First-principles data

| Crystal | Symmetry | System | Functional | Remark | Result | expt. |
|---|---|---|---|---|---|---|
| TlHgInBr$_5$Cl | P1 | - | LAK | - | orientationally averaged effective hole mass (harmonic average) 0.959 m₀ | - |
| ordered Cs$_{0.5}$RbKLi$_{0.5}$Bi | R$\bar{3}$m | - | r2SCAN meta-GGA | doubtful | orientationally averaged effective hole mass (harmonic average) 0.972 m₀ | - |
| Y$_5$BiSc$_2$O$_{12}$ | P1 | - | r2SCAN meta-GGA | doubtful | orientationally averaged effective hole mass (harmonic average) 4.446 m₀ | - |
| CsRbCaH4 | Cmcm | - | r²SCAN+rVV10 | - | orientationally averaged effective hole mass (harmonic average) 1.315 m₀ | - |
| ZnSiP$_2$ | Fdd2 | - | r2SCAN meta-GGA | - | orientationally averaged effective hole mass (harmonic average) 0.295 m₀ | ZnSiP2 (I-42d): hole mass = 0.4 m_e (300 K, Hall effect) |
| ordered Mg$_{0.75}$Hg$_{0.25}$Te$_{0.5}$Se$_{0.5}$ | Cmm2 | - | r2SCAN meta-GGA | doubtful | orientationally averaged effective hole mass (harmonic average) 0.342 m₀ | - |
| CsBiSTe | R3m | - | GGA-PBEsol | doubtful | orientationally averaged effective hole mass (harmonic average) 0.616 m₀ | - |
| TiO$_2$ | P6$_3$/mmc | - | GGA-PBEsol | doubtful | orientationally averaged effective hole mass (harmonic average) 1.417 m₀ | TiO2 (anatase, I41/amd): hole mass = 0.8 m_e (298 K) |
| ordered PbS$_{0.5}$Se$_{0.5}$ | Pmn2$_1$ | - | GLLB-SC | doubtful | orientationally averaged effective hole mass (harmonic average) 0.176 m₀ | - |
| Ca2PdPtO6 | P312 | - | DFT-LDA | doubtful | orientationally averaged effective hole mass (harmonic average) 2.603 m₀ | - |
| Au2BrI | P42cm | sheet, 1 layer | r2SCAN meta-GGA | - | orientationally averaged effective hole mass (harmonic average) 0.438 m₀ | - |
| ordered Cd$_{0.5}$Hg$_{0.5}$Se | C2/c | - | GGA-PBEsol | - | orientationally averaged effective hole mass (harmonic average) 0.581 m₀ | - |
| ordered Al$_{0.75}$Ga$_{0.25}$SF | P3m1 | - | r²SCAN+D3(BJ) | - | orientationally averaged effective hole mass (harmonic average) 1.951 m₀; E$_{mix}$ (ref. GaSF and AlSF, both P3m1) 0.487 meV atom⁻¹ | - |
| ordered Ba$_{0.8}$Ca$_{0.2}$F$_2$ | I4/m | - | GGA-PBEsol | doubtful | orientationally averaged effective hole mass (harmonic average) 3.573 m₀ | - |
| Sr$_5$SnSe$_6$ | C2/m | - | GGA-PBEsol | doubtful | orientationally averaged effective hole mass (harmonic average) 2.235 m₀ | - |
| Hf$_2$SnS$_4$Se$_2$ | Cm | - | mTASK | - | orientationally averaged effective hole mass (harmonic average) 0.581 m₀ | - |
| NbCoCuIn | F$\bar{4}$3m | - | HISS+SOC | doubtful: the gap is so narrow that the bands may be inverted | orientationally averaged effective hole mass (harmonic average) 0.840 m₀ | - |
| ordered Cs$_{0.5}$K$_{0.5}$S$_{0.5}$Se$_{0.5}$ | P3m1 | - | SCAN | doubtful | orientationally averaged effective hole mass (harmonic average) 2.961 m₀ | - |
| Fr$_2$MgF$_4$ | I4/mmm | - | r2SCAN meta-GGA | - | orientationally averaged effective hole mass (harmonic average) 1.876 m₀ | - |
| Ac$_4$Cu$_4$O$_4$SeS$_3$ | I4mm | - | GGA-PBEsol | - | orientationally averaged effective hole mass (harmonic average) 0.630 m₀ | - |
| Rb$_3$K$_2$CuAs$_2$ | R$\bar{3}$m | - | GGA-PBEsol | doubtful | orientationally averaged effective hole mass (harmonic average) 1.303 m₀ | - |
| BeCu$_2$Cl$_4$ | I$\bar{4}$2m | - | PBEsol+U | - | orientationally averaged effective hole mass (harmonic average) 1.248 m₀ | - |
| MgCd2ZnTe3S | Cm | - | GGA-PBEsol | - | orientationally averaged effective hole mass (harmonic average) 0.236 m₀; E$_{mix}$ (ref. MgCd$_2$ZnTe$_4$ and MgCd$_2$ZnS$_4$, both P$\bar{4}$2m) 29.00 meV atom⁻¹ | - |
| Cs$_3$K$_2$AgSb$_2$ | R$\bar{3}$m | - | DFT-LDA | doubtful | orientationally averaged effective hole mass (harmonic average) 1.130 m₀ | - |
| GaSiO3 | P-31m | - | DFT-LDA | - | orientationally averaged effective hole mass (harmonic average) 0.576 m₀ | - |
| ordered AlP$_{0.2}$Sb$_{0.2}$As$_{0.6}$ | Cm | - | GGA-PBEsol | - | orientationally averaged effective hole mass (harmonic average) 0.330 m₀; Hill shear modulus 37.91 GPa; Hill Young's modulus E$_H$ 96.36 GPa; highest phonon frequency at q = 0 for the cell used in the calculation 412.4 cm^-1; E$_{mix}$ (ref. Al$_5$PAs$_4$ and Al$_5$PSb$_4$, both Imm2) 12.69 meV atom⁻¹; polycrystalline Poisson's ratio ν (Hill average) 0.271 | - |
| ordered MoS$_{0.6}$Se$_{1.4}$ | Cm | - | MS0 | - | orientationally averaged effective hole mass (harmonic average) 0.886 m₀ | - |
| LaBiO$_2$Te | I4mm | - | r²SCAN+D4 | - | orientationally averaged effective hole mass (harmonic average) 0.607 m₀ | - |
| Cs$_2$KInF$_4$ | Cm | - | TASK | - | orientationally averaged effective hole mass (harmonic average) 2.526 m₀ | - |
| GaAl2As2Sb | Imm2 | - | r2SCAN meta-GGA | doubtful | orientationally averaged effective hole mass (harmonic average) 0.210 m₀ | - |
| ordered Cd$_{0.25}$Zn$_{0.75}$Se$_{0.5}$Te$_{0.5}$ | R3m | - | r2SCAN meta-GGA | - | orientationally averaged effective hole mass (harmonic average) 0.258 m₀ | - |
| Ca$_2$CdI$_6$ | P$\bar{3}$1m | two-dimensional crystal, 1-layer-thick film | r²SCAN+D3(BJ) | - | orientationally averaged effective hole mass (harmonic average) 0.899 m₀ | - |